| Crystal | Space group | Case | Functional | Result | lab value |
|---|---|---|---|---|---|
| LiB$_{4}$N$_{4}$ | P-6m2 | - | PBE | incompressibility 132 GPa | - |
| Mg$_{2}$NiH$_{4}$ | I-42m | - | HSE06 | theoretical bandgap 0.7 eV | Mg2NiH4 (low-temperature monoclinic, C2/c): band gap 1.68 eV (powder, resistivity and reflection) |
| Cs2RuCl4F2 | I4/mmm | - | r2SCAN+rVV10 | maximum spin polarization of the current over all directions 0.0 %; largest altermagnetic band splitting 0.00 eV; average altermagnetic spin splitting 0.000 eV | - |
| Sb$_{6}$O$_{13}$ | Cm | spin-paired calculation | r2SCAN | V/N 15 Å³/atom | - |
| Cs2AgInCl6 double perovskite | Fm-3m | - | r2SCAN | formation energy from the elements -1.7 eV atom⁻¹ | - |
| zavaritskite (BiOF) | P4/nmm | - | PBE | formation energy from the elements -1.8 eV atom⁻¹ | - |
| ordered Ba$_{0.5}$Sr$_{0.5}$TcO$_{3}$ | P4/mmm | - | HSE06 | formation energy from the elements -2.3 eV atom⁻¹ | - |
| ordered Sn$_{0.5}$Ge$_{0.5}$F$_{4}$ | Cmmm | - | r2SCAN+rVV10 | incompressibility 62 GPa | - |
| NaInSe$_{2}$ | R-3m | - | DD-RSH-CAM with spin-orbit coupling | theoretical bandgap 2.2 eV | - |
| CuMnBr4 | I-4 | - | r2SCAN+U+rVV10 | maximum atomic magnetic moment μ$_{max}$ 4.43 μB; net magnetization 0.27 T; lowest energy among non-FM spin configurations, referenced to FM 17 meV per magnetic atom | - |
| PbEuO$_{2}$Cl | Cmcm | - | r2SCAN+rVV10 | V/N 19 Å³/atom | - |
| CdFe$_{2}$SiO$_{6}$ | P-1 | - | PBE | theoretical smallest direct gap 0.91 eV | - |
| cubic perovskite BaSnO$_{3}$ | - | - | DD-RSH-CAM with spin-orbit coupling | theoretical DD-RSH-CAM E$_{g}$(min. direct) − E$_{g}$(fundamental) 0.32 eV | - |
| TlCaHfF$_{7}$ | Cmcm | - | HSE06 | V/N 17 Å³/atom | - |
| CdMn$_{2}$O$_{3}$ | P-3m1 | - | DFT (HSE06) | bandgap of the HSE06 calculation used as input to G0W0 1.50 eV | - |
| Sc$_{5}$Ga$_{3}$ | Cmmm | - | r2SCAN | V/N 20 Å³/atom | - |
| LaAu$_{2}$Si$_{2}$ | I4/mmm | - | r2SCAN | formation energy from the elements -0.7 eV atom⁻¹ | - |
| Ta$_{5}$WTe$_{4}$ | C2/m | spin-paired calculation | r2SCAN+rVV10 | DOS at the Fermi level 0.42 per eV per atom | - |
| Tl$_{3}$InCl$_{6}$ | P312 | - | HSEsol | V/N 35 Å³/atom | - |
| BaBiO$_{2}$I | Cmcm | - | PBE | formation energy from the elements -1.8 eV atom⁻¹ | - |
| CuV$_{2}$O$_{4}$ | Fd-3m | - | r2SCAN | ρ$_{calc}$ 5.29 g cm⁻³; cohesive energy (E$_{coh}$) 5.68 eV atom⁻¹; DOS at the Fermi level 0.58 per eV per atom | - |
| Fr$_{2}$CuVS$_{4}$ | Fddd | - | r2SCAN+rVV10 | negative of the reaction energy for O$_{2}$ uptake 4.46 eV per molecule | - |
| Rh$_{2}$O$_{3}$(II) | - | - | DD-r2SCANH with spin-orbit coupling | offset of the lowest direct gap above the band gap computed with DD-r²SCANH 0.00 eV | - |
| GdSc$_{2}$ | P6/mmm | - | PBE | V/N 27 Å³/atom | - |